[r²SCAN+rVV10//rev-vdW-DF2] cleavage of iodine from surface-bound TaI₄, with TaI₃ and I both staying adsorbed, on TaSi₂(101̄2) terminated by silicon (remark: the same calculation in rev-vdW-DF2 missed its lab check): intrinsic activation energy of the surface step, from the adsorbed reactant = 0.01 eV